Computed values

According to r2SCAN ΔSCF on r2SCAN+rVV10 geometries, a surface Hf atom (bonded to 5 O and 2 F, and to O of the adsorbate; 1.3 Å below the adsorbate-free surface's top heavy atom) beside intact adsorbed H2O2 on fluorinated monoclinic HfO2(001), with 7.6 bridging F per nm² (coverage 0.95 per nm²) (remark: its lab check passed, but had no case like this; one of several forms of this termination; the surface is metastable, as it has a lower form; less sure for a transition metal in a compound) has a core-level Hf 4f7/2 binding-energy shift (relative to the substrate's own line) of 0.52 eV, an initial-state part of the Hf 4f7/2 shift (relative to the substrate's own line) of 0.28 eV and a final-state (screening) part of the Hf 4f7/2 shift (relative to the substrate's own line) of 0.24 eV.